First-principles data

| Crystal | Case | Method | Remark | Stable charge state across the 4H-SiC band gap [e] |
|---|---|---|---|---|
| C on Si's site near the interface of SiO2 on 4H-SiC(1-100) | 2.8 Å into the 4H-SiC from interface 1, at a site bonded to 4 C | HISS | one site in one model; shallow levels aren't counted | 0.00 |